First-principles data

A surface Hf atom (bonded to 3 O and 4 F, and to N of the adsorbate; 2.2 Å below the adsorbate-free surface's top heavy atom) beside intact adsorbed benzotriazole on fluorinated monoclinic HfO2(-111), with 18.3 F per nm² (coverage 0.76 per nm²) was studied in HSE06 ΔSCF on r2SCAN+rVV10 geometries (remark: its lab check passed, but had no case like this; the surface is metastable, as it has a lower form; its calibration, in a metal, may not carry over; a bond of the surface opens; less sure for a transition metal in a compound), where its core-level Hf 4f7/2 binding energy (from the vacuum level of the adsorbate-free surface, calibrated to one measured line) equals 24.64 eV.